{"compound": "tetragonal As₄MnRh₃Sr₂", "space_group": "P4̄m2, no. 115", "method": "r2SCAN meta-GGA", "NN Rh–As separation [Å]": 2.46, "NN Mn–As separation [Å]": 2.58, "NN Sr–As separation [Å]": 3.28}
{"compound": "orthorhombic BaIrO₅Rb₂", "space_group": "Immm, no. 71", "method": "r2SCAN shifted to the HSE06 gap", "computed excess of the optical onset over the energy gap [eV]": 0.20, "photon energy at which the direct absorption coefficient reaches 10 μm⁻¹ [eV]": 2.39, "direct contribution to the absorption coefficient at 589 nm [per μm]": 1.1, "theoretical maximum power conversion efficiency of a 0.5 μm thick solar cell from direct absorption [%]": 15.1}
{"compound": "MoPd12In3", "space_group": "P4/mmm", "method": "r2SCAN meta-GGA", "number of electrons in occupied 5p states per In atom": 1.9, "centre of gravity of the occupied In 5p states with respect to the Fermi energy [eV]": -3.66}
{"compound": "trigonal Br₉Fr₃Sb₂", "space_group": "P3̄m1, no. 164", "method": "r2SCAN+rVV10", "electron effective mass for density of states calculations [m_0]": 0.97, "effective conduction band density of states (300 K) [cm⁻³]": 2.4e+19, "E_CB2 − E_CB1 [eV]": 0.17, "hole effective mass mh* [m_0]": 0.91, "density-of-states mass md* for holes [m_0]": 1.7, "Nv at 300 K [cm⁻³]": 5.5e+19}